Calculated properties

- monoclinic Zr$_5$Ti in C2/m: hybrid DFT (HSE06) average DOS within approximately ±0.2 eV of the Fermi level 1.222 states/eV per atom
- Sc3Sb2Se in Immm, -3.6% uniaxial strain along [100], other dimensions held: vdW-DF-cx average DOS within approximately ±0.2 eV of the Fermi level 0.373 states/eV per atom
- ScTiAl4 in F-43m, on the lattice of ScHfAl4: hybrid DFT (HSE06) average DOS within approximately ±0.2 eV of the Fermi level 0.379 states/eV per atom
- orthorhombic Al$_3$Os$_2$Mn in Cmmm: DFT (r2SCAN) cell volume per atom 14 A^3/atom
- tetragonal TaNaLi$_2$S$_4$ in P$\bar{4}$2m, under biaxial strain of +4.5% in the (001) plane, other dimensions fixed: DFT (r2SCAN) total (electronic + ionic) dielectric constant 4
- half-Heusler SnCoTa: PET-OMAD-S (machine-learned potential) bulk modulus B$_0$ 167 GPa
- HfCoCuSi2 in I-4m2: DFT (PBEsol) average DOS within approximately ±0.2 eV of the Fermi level 0.661 states/eV per atom, arithmetic mean of the Voigt and Reuss shear moduli 77.69 GPa, Hill-averaged Young's modulus 204.2 GPa, C$_{11}$ 244.8 GPa, C$_{12}$ 133.7 GPa, C$_{13}$ 153.5 GPa
- orthorhombic Ti$_3$Ge in Cmcm: PET-OMat-S (machine-learned potential) cell volume per atom 16 A^3/atom
- orthorhombic Ga$_3$Ni$_6$Nb$_2$Hf in Immm: SevenNet-l3i5 (machine-learned potential) cell volume per atom 14 A^3/atom
- tetragonal AgYOSe in P4/nmm: hybrid DFT (HSE06) computed electronic band gap 2.0 eV
- hexagonal Au$_3$Pt$_2$Sr in P6/mmm: DFT (PBEsol) (remark: without LO-TO splitting) highest-frequency Γ mode without LO–TO splitting 199 cm^-1
- monoclinic TaGaO$_4$ in C2/m: BEEF-vdW computed direct band gap 4.371 eV
- Na2YBiTeSe3 in Pm: DFT (PBEsol) v$_t$ (polycrystal) 2.009 km s⁻¹, θ$_D$^el 220.9 K
- orthorhombic Al$_2$PtIr in Cmme: DFT (r2SCAN) room-temperature resistivity 27 uOhm cm
- SrCaMg4In2Sn2 in Amm2: PET-MAD-S 1.6 (machine-learned potential) ΔH$_f$ -0.4 eV per atom
- trigonal CuTiB in P$\bar{3}$m1, at the lattice parameters of TiAuB: DFT (LDA) average DOS within approximately ±0.2 eV of the Fermi level 0.611 states/eV per atom